DFT results

Im-3m W(110) on I4/mmm In(110), fit 2 / r²SCAN+rVV10 / work of separation: 2.79 J/m² / smallest cross-interface atomic separation: 2.87 Å / contact potential across the interface: 0.717 eV
Fm-3m Co(100) on F-43m AlP(100) / r²SCAN+rVV10 / smallest cross-interface atomic separation: 2.24 Å / interface dipole (ID): -1.92 eV